DFT results

Pt8Ga [No. 139] / r²SCAN / stiffness matrix element C11 363 GPa / stiffness matrix element C12 187 GPa / stiffness matrix element C13 231 GPa / stiffness matrix element C33 318 GPa / stiffness matrix element C44 82.4 GPa / stiffness matrix element C66 45.0 GPa
TaNbPdPt [No. 99] / r²SCAN / number of 5d electrons per tantalum atom in filled states 3.8 / centroid of the occupied Ta 5d PDOS (EF = 0) -3.00 eV / number of 4d electrons per niobium atom in filled states 4.1 / centroid of the occupied Nb 4d PDOS (EF = 0) -2.63 eV / number of 4d electrons per palladium atom in filled states 9.1 / centroid of the occupied Pd 4d PDOS (EF = 0) -3.80 eV